{"formula": "Tl2CrFeF6 (thallium chromium iron fluoride)", "sg": "I4/mmm, No. 139", "case": "neutral Fe_i, 30-atom simulation cell", "xc": "HSE", "calculated largest energy gap near the Fermi level [eV]": 0.782, "calculated energy gap between occupied and unoccupied states [eV]": 0.782, "total magnetization of the cell [μ_B]": 26, "highest spin magnetic moment among all atomic sites [μ_B]": 3.734}
{"formula": "intermetallic TiV2Ir(1 1 0)", "sg": "F-43m, No. 216", "case": "8.5 Å thick film", "xc": "r2SCAN+D3(BJ)-ATM+SOC", "DOS near EF (about ±0.2 eV) [states/eV per atom]": 1.094}
{"formula": "intermetallic Cr2Rh", "sg": "Fd-3m, No. 227", "xc": "PBEsol+DMFT", "maximum dynamically screened moment of a d shell in the paramagnetic state [μ_B]": 0.176, "largest instantaneous d-shell moment m_inst [μ_B]": 1.935}
{"formula": "intermetallic Ta3Cr", "sg": "P4/mmm, No. 123", "case": "neutral B_i, 32-atom simulation cell", "xc": "GGA-PBEsol", "DOS near EF (about ±0.4 eV) [states/eV per atom]": 1.028}
{"formula": "intermetallic Ta2Pd", "sg": "Fmmm, No. 69", "xc": "GGA-PBEsol", "remark": "without LO-TO splitting", "highest-frequency Γ mode without LO–TO splitting [cm-1]": 175}
{"formula": "In2B2PAs3(0 1 0)", "sg": "Cm, No. 8", "case": "9.3 Å thick film", "xc": "r²SCAN", "mean nearest-neighbour (NN) spacing [Å]": 2.177, "height difference between the highest and lowest nuclei in the film [Å]": 8.663, "minimum distance between any two atoms [Å]": 1.921}
{"formula": "Mn2As2O7", "sg": "C2/m", "case": "(110) surface, 15.7 Å film", "xc": "DFT-LDA", "remark": "not the ground state", "total magnetic moment per atom [μB/atom]": 0.91}
{"formula": "intermetallic La8Ga6AlTl", "sg": "Fmm2, No. 42", "xc": "GAM", "remark": "doubtful: it includes the strain energy of another functional's geometry", "E_form [eV/atom]": -0.27}